First-principles data

| formula | case | functional | remark | ΔE_rem (minimum over sites found, any ligands supplied by the surface) [eV] |
|---|---|---|---|---|
| surface formed by adsorbing HBr on bare GaAs(110) at an areal density of 4.4 nm⁻² | removal of one surface atom as GaBr3(g), 1.35 nm² cell | rev-vdW-DF2//r2SCAN+rVV10 | not checked against measurements; an upper bound | 3.12 |
| Ge(111), each top Ge atom capped by one H, after adsorption of 9.6 H nm⁻² | removal of one surface atom as GeH4(g), 1.25 nm² cell | RPBE//r2SCAN+rVV10 | not checked against measurements; a rebuilt layer, which a real surface needn't reach; an upper bound | 0.63 |
| 4H-SiC(0001):H (1 ML H on the top Si layer) after substitution of 6.1 H nm⁻² by Cl | removal of one surface atom as SiCl(g), 0.98 nm² cell | r2SCAN+rVV10 | not checked against measurements; an upper bound; on the hexagonally stacked one of this polytype's two terraces | 9.22 |
| Cl/Si(111), coverage 15.6 Cl nm⁻², adsorbed on the clean 2×2 adatom/rest-atom reconstruction | removal of one surface atom as SiCl3(g), 1.53 nm² cell | rev-vdW-DF2//r2SCAN+rVV10 | not checked against measurements; a rebuilt layer, which a real surface needn't reach; an upper bound | 2.11 |